DFT-PBEsol predicts that Ti at the coincidence interface of Ru(0001) with Al-terminated α-Al2O3(0001) (one solute atom per 0.76 nm², matched at 3:1 surface cells, rotated by 30°, Al2O3 strained by -1.6% and -1.6%) (remark: the same calculation in r2SCAN missed its lab check; an idealized interface, with no sites tried inside the Al2O3; the cell's two interfaces act on each other across the thin layer) has a ΔW_sep per solute atom (Rice-Wang), solute on the Ru fracture surface, negative for embrittlement of 0.29 eV.

RPBE predicts that Ga at the Σ7 (321)[-111] symmetric tilt grain boundary in fcc Al (one solute atom per 1.19 nm²) (remark: only its sign in r2SCAN was checked against measurements) has a ΔW_sep per solute atom (Rice-Wang), solute at the most stable site of either fracture surface, negative for embrittlement of -0.34 eV.

DFT-r2SCAN gives RuAl (CsCl prototype), Σ5 (310)[001] symmetric tilt GB, Mo on Al site (one solute atom per 0.84 nm²) (remark: not checked against measurements) a ΔW_sep per solute atom (Rice-Wang), solute at the most stable site of either fracture surface, negative for embrittlement of -0.19 eV, a Δ(2γ_int), solute at its most stable site on either fracture surface of -0.04 J/m^2 and a FS segregation energy of the solute from a substitutional site in bulk RuAl, minimum-energy site on either fracture surface (negative = bound) of 0.23 eV.

RPBE gives Si at the coincidence interface of Ru(0001) with Ti-terminated TiN(111) (one solute atom per 1.01 nm², matched at 16:13 surface cells, rotated by 13.9°, TiN strained by 0.3% and 0.3%) (remark: the same calculation in r2SCAN missed its lab check; an idealized interface, with no sites tried inside the TiN; the conductor would break within itself first) a Rice-Wang change in work of separation per solute atom, solute on the TiN fracture surface (negative if embrittling) of 0.57 eV.

DFT-r2SCAN gives Ta at the Σ7 (0001) twist grain boundary in hcp Ru (one solute atom per 1.33 nm²) (remark: only its sign was checked against measurements) a ΔW_sep per solute atom (Rice-Wang), solute at the most stable site of either fracture surface, negative for embrittlement of -0.12 eV and a Δ(2γ_int), solute at its most stable site on either fracture surface of -0.01 J/m^2.

DFT-PBEsol predicts that As substituting for Si at the coincidence interface of C54 TiSi2(001) with Ta-terminated WC-type TaN(0001) (one solute atom per 1.38 nm², matched at 7:19 surface cells, rotated by 4.2°, TaN strained by -1.2% and -1.8%, with a the shortest axis and c the longest) (remark: the same calculation in r2SCAN missed its lab check; an idealized interface, with no sites tried inside the TaN; the conductor would break within itself first) has a Rice-Wang change in work of separation per solute atom, solute on the TiSi2 fracture surface (negative if embrittling) of -0.13 eV.

RPBE gives Cl occupying an interfacial Si site in the coincidence-matched Si-terminated CoSi2(111)/Ti(0001) heterostructure (one solute atom per 0.86 nm², matched at 7:12 surface cells, rotated by 10.9°, Ti strained by -2.2% and -2.2%) (remark: the same calculation in r2SCAN missed its lab check; an idealized interface, with no sites tried inside the Ti; the partner has distorted; the fracture surfaces are metastable; the interface was relaxed in a higher electronic state; the conductor would break within itself first) a ΔW_sep per solute atom (Rice-Wang), solute on the Ti fracture surface, negative for embrittlement of -2.92 eV.

DFT-PBEsol gives B at the Σ3 (110) twist grain boundary in bcc Mo (one solute atom per 0.84 nm²) (remark: only its sign in r2SCAN was checked against measurements) a ΔW_sep per solute atom (Rice-Wang), solute at the most stable site of either fracture surface, negative for embrittlement of -0.37 eV.

DFT-PBEsol gives Mo replacing Si at the (110) twin boundary in NiSi with the MnP structure (one solute atom per 0.68 nm²) (remark: not checked against measurements; the fracture surfaces are metastable) a ΔW_sep per solute atom (Rice-Wang), solute at the most stable site of either fracture surface, negative for embrittlement of -0.33 eV.

RPBE predicts that O at the Σ5 (001) twist grain boundary in fcc Ir (one solute atom per 0.74 nm²) (remark: only its sign in r2SCAN was checked against measurements) has a Rice-Wang ΔW_sep per solute, no solute migration to a better surface site after cleavage (< 0 embrittling) of -2.03 eV.

RPBE predicts that interstitial C at the coincidence interface of Al-terminated θ-CuAl2(001) with O-terminated α-quartz SiO2(0001) (one solute atom per 1.08 nm², matched at 3:5 surface cells, rotated by 15°, SiO2 strained by 3.5% and -0.4%) (remark: the same calculation in r2SCAN missed its lab check; an idealized interface, with no sites tried inside the SiO2; the partner has distorted; the conductor would break within itself first; the fracture surfaces are metastable; the bare oxygen-rich face may have a lower form) has a Rice-Wang change in work of separation per solute atom, solute on the CuAl2 fracture surface (negative if embrittling) of 0.81 eV.

RPBE gives zirconium at the coincidence-lattice interface of molybdenum (110) with the aluminum-terminated (0001) face of α-phase Al2O3 (one solute atom per 0.77 nm², matched at 11:4 surface cells, rotated by 7.1°, Al2O3 strained by 2.4% and -3.9%) (remark: the same calculation in r2SCAN missed its lab check; an idealized interface, with no sites tried inside the Al2O3; the cell's two interfaces act on each other across the thin layer) a ΔW_sep per solute atom (Rice-Wang), solute on the Mo fracture surface, negative for embrittlement of 0.94 eV.

RPBE gives S_Si at the (131) twin boundary in C54 TiSi2 (one solute atom per 0.73 nm², with a the shortest axis and c the longest) (remark: not checked against measurements) a ΔW_sep per solute atom (Rice-Wang), solute at the most stable site of either fracture surface, negative for embrittlement of -1.07 eV.

DFT-PBEsol predicts that Pd at the Cu Σ3 (112)[1-10] symmetric tilt GB (fcc) (one solute atom per 0.63 nm²) (remark: only its sign in r2SCAN was checked against measurements) has a ΔW_sep per solute atom (Rice-Wang), solute at the most stable site of either fracture surface, negative for embrittlement of 0.02 eV.

RPBE predicts that NiAl (CsCl prototype), Σ5 (310)[001] symmetric tilt grain boundary, interstitial C (one solute atom per 0.78 nm²) (remark: not checked against measurements) has a Rice-Wang ΔW_sep per solute, no solute migration to a better surface site after cleavage (< 0 embrittling) of -0.25 eV.

RPBE predicts that interfacial Cl in the Rh(111)/N-TiN(111) coincidence interface (N-terminated TiN) (one solute atom per 1.00 nm², matched at 16:13 surface cells, rotated by 13.9°, TiN strained by -0.4% and -0.4%) (remark: the same calculation in r2SCAN missed its lab check; an idealized interface, with no sites tried inside the TiN) has a ΔW_sep per solute atom (Rice-Wang), solute on the Rh fracture surface, negative for embrittlement of -3.31 eV.